Computed values

Calculations on MnFeCoNi2 (space group Pm) (superlattice, 1/1 stacking) with RPBE yield a DOS within ~0.4 eV of E_F of 1.176 states/eV per atom, a spin polarisation of the electronic states near the Fermi level of -31.89 % and a maximum spin magnetic moment on a single atom of 3.107 Bohr magnetons.
Calculations on ordered Sn0.75Si0.125Ge0.125 (space group P-4m2) (superlattice, 1/1 stacking) with PBE yield a DOS within ~0.4 eV of E_F of 0.092 states/eV per atom.
Calculations on FeNiB2 (space group Pmc21) (superlattice, 1/1 stacking) with revPBE (remark: doubtful: the average over energy may be far from the value at the Fermi level itself, and can even change the other way) yield a DOS within ~0.4 eV of E_F of 0.408 states/eV per atom.
Calculations on Ti2AlBi (space group Pmma) with PBEsol yield a DOS within ~0.4 eV of E_F of 0.893 states/eV per atom.
Calculations on EuCd2As2 (space group P-3m1) with LDA yield a DOS within ~0.4 eV of E_F of 0.551 states/eV per atom, a spin polarisation of the electronic states near the Fermi level of 75.11 % and a maximum spin magnetic moment on a single atom of 6.767 Bohr magnetons.
Calculations on NbPbS2 (space group P63/mmc) with PBEsol yield a DOS within ~0.4 eV of E_F of 0.330 states/eV per atom.
With PW91, we obtain for Nb2Mo2W2IrPt (space group P1) (superlattice, 2/2 stacking) a DOS within ~0.4 eV of E_F of 1.039 states/eV per atom.
With r²SCAN+rVV10, we obtain for NbSTe (space group R3m) (remark: doubtful) a DOS within ~0.4 eV of E_F of 0.731 states/eV per atom.
Calculations on Sc2TaNbRu4 (space group P4/mmm) (1 + 1 superlattice) with PBEsol yield a DOS within ~0.4 eV of E_F of 0.260 states/eV per atom, a G_VRH of 104.1 GPa, a Hill Young's modulus E_H of 269.6 GPa, a Poisson's ratio (Hill) of 0.295, an aggregate compressional wave velocity V_P of 5.905 km s⁻¹ and a transverse sound velocity v_t of the polycrystalline aggregate of 3.186 km s⁻¹.
Calculations on PtRuNi2Ge4 (space group Pm) with r²SCAN yield a DOS within ~0.4 eV of E_F of 0.409 states/eV per atom.
Calculations on Ag2CoSn (space group Pm) with r²SCAN yield a DOS within ~0.4 eV of E_F of 0.445 states/eV per atom, a spin polarisation of the electronic states near the Fermi level of -40.08 % and a maximum spin magnetic moment on a single atom of 1.717 Bohr magnetons.
With PBE, we obtain for TiGeSi (space group F222) a DOS within ~0.4 eV of E_F of 0.368 states/eV per atom.
Calculations on CdNiO2 (space group P3m1) with rSCAN yield a DOS within ~0.4 eV of E_F of 0.340 states/eV per atom, a spin polarisation of the electronic states near the Fermi level of -91.47 % and a maximum spin magnetic moment on a single atom of 1.614 Bohr magnetons.
With AM05, we obtain for IrPt2Cu3 (space group P3m1) a DOS within ~0.4 eV of E_F of 0.821 states/eV per atom, a spin polarisation of the electronic states near the Fermi level of -2.22 % and a maximum spin magnetic moment on a single atom of 0.301 Bohr magnetons.
With PBEsol, we obtain for HfZrSe2Te2 (space group Pm) a DOS within ~0.4 eV of E_F of 0.245 states/eV per atom.
With WC, we obtain for HfTiCN (space group C2/m) (superlattice, 1/1 stacking) a DOS within ~0.4 eV of E_F of 0.304 states/eV per atom.
Calculations on MoReS2TeSe (space group Pm) (superlattice, 1/1 stacking) with rev-vdW-DF2 yield a DOS within ~0.4 eV of E_F of 0.433 states/eV per atom.
With WC, we obtain for Pd2Ni2SeSTe2 (space group P3m1) (superlattice, 2/2 stacking) a DOS within ~0.4 eV of E_F of 0.610 states/eV per atom.
Calculations on TaW2 (space group Fmmm) with r²SCAN yield a DOS within ~0.4 eV of E_F of 0.471 states/eV per atom.
Calculations on HfTiNb2N4 (space group P2/m) with PBE yield a DOS within ~0.4 eV of E_F of 0.415 states/eV per atom.
With WC, we obtain for Ti2TaNbCu2Ru2 (space group Pmm2) (2 + 2 superlattice) a DOS within ~0.4 eV of E_F of 0.737 states/eV per atom.
With PW91, we obtain for ordered PtGe0.5Si0.5 (space group Pmc21) a DOS within ~0.4 eV of E_F of 0.264 states/eV per atom.
With AM05, we obtain for PdPtAu2 (space group P-6m2) (superlattice, 3/3 stacking) (remark: doubtful) a DOS within ~0.4 eV of E_F of 0.615 states/eV per atom.
With PBE, we obtain for Fe2Co3Pt3 (space group P-4m2) a DOS within ~0.4 eV of E_F of 0.930 states/eV per atom, a spin polarisation of the electronic states near the Fermi level of -47.68 % and a maximum spin magnetic moment on a single atom of 2.987 Bohr magnetons.
With PBE, we obtain for AgAu (space group P3m1) (superlattice, 2/2 stacking) (remark: doubtful) a DOS within ~0.4 eV of E_F of 0.272 states/eV per atom.
With revTPSS, we obtain for TiVSiGe (space group Pmmm) (superlattice, 2/2 stacking) a DOS within ~0.4 eV of E_F of 0.622 states/eV per atom.
Calculations on TaSiC2 (space group P63mc) with rSCAN yield a DOS within ~0.4 eV of E_F of 0.311 states/eV per atom.
With r²SCAN, we obtain for TaCo2Al (space group P4/mmm) a DOS within ~0.4 eV of E_F of 0.708 states/eV per atom.
With r²SCAN, we obtain for MoWAl2N4 (space group P3m1) (superlattice, 1/1 stacking) a DOS within ~0.4 eV of E_F of 0.576 states/eV per atom.
Calculations on CuAuAgIn (space group P4/mmm) (superlattice, 2/2 stacking) with PBEsol yield a DOS within ~0.4 eV of E_F of 0.268 states/eV per atom.
Calculations on ZrSnSe2S2 (space group Cm) (1 + 1 superlattice) with LDA (VWN) yield a DOS within ~0.4 eV of E_F of 0.203 states/eV per atom.
Calculations on TaNbC2 (space group P-6m2) with r²SCAN yield a DOS within ~0.4 eV of E_F of 0.397 states/eV per atom.